[HSE06 on r²SCAN geometries] amorphous InGaZnO4 of low density (5.53 g/cm³), O atom (bonded to 2 In and 1 Ga at 1.80 to 2.15 Å), defect-free, quenched sample 2 (remark: such values missed their lab check; a learned potential made the glass): ¹⁷O NMR quadrupolar coupling parameter C_Q = 6.17 MHz
[LAK on r²SCAN geometries] a-InGaZnO (In:Ga:Zn = 1:3:2), O atom (bonded to 2 In and 2 Ga; 2.73 Å from the defect) at interstitial H (charge +1; as a hydroxyl; nearest metals Ga at 2.4 Å, Zn at 2.6 Å, In at 2.6 Å, Ga at 2.7 Å and Zn at 2.9 Å) (remark: such values missed their lab check; a learned potential made the glass): ¹⁷O NMR quadrupolar coupling parameter C_Q = 3.90 MHz